* [Ge(C3H3O4)(OH)3](aq), tetrahedral, singlet, ligand bound by 1 carboxyl O, protonated at carboxyl O; ligand, in any protonation state: malonate: B3LYP-D4/C-PCM with no outer waters highest harmonic vibrational frequency 3775 1/cm
* [Ge(OH)4](aq), tetrahedrally coordinated, S = 0 state: B3LYP-D4/C-PCM with no outer waters highest harmonic vibrational frequency 3780 1/cm